First-principles data

| Formula | Space group | Functional | Result |
|---|---|---|---|
| Sc5HfGa6 | Immm | DFT (r2SCAN) | electronic density of states N(E_F) with SO coupling 0.44 per eV per atom |
| La2Ir4GeAs3 | P-4m2 | DFT (r2SCAN) | electronic density of states N(E_F) with SO coupling 0.52 per eV per atom |
| HgAs2Cl6 | C2/c | r2SCAN+rVV10 | electronic density of states N(E_F) with SO coupling 0.20 per eV per atom |
| ScRh2Ir | Cmmm | DFT (r2SCAN) | electronic density of states N(E_F) with SO coupling 0.74 per eV per atom; binding energy per atom relative to free atoms (SOC included) 5.80 eV/atom |